Computed values

Within revPBE, the (110) surface of orthorhombic tridymite (SiO2) [C2221] (13.2 Å film) is found to have an ionization energy of 6.00 eV. As measured, SiO2 (amorphous) has an ionisation energy of 9.4 eV.

The (110) surface of GeAlAsSe [P4/mmm] (8.2 Å film) was studied in PBE, where its work function equals 4.07 eV.